Computed values

chd adsorbed on Ir(111) precovered with 1.9 (EtCp) per nm², 1.61 nm² cell, chd: 1,3-cyclohexadiene by RPBE//rev-vdW-DF2 (remark: the same calculation in rev-vdW-DF2 missed its lab check on clean surfaces; the clean surface's cell may differ in width) => change in adsorption energy from the clean surface (positive if weaker) 0.48 eV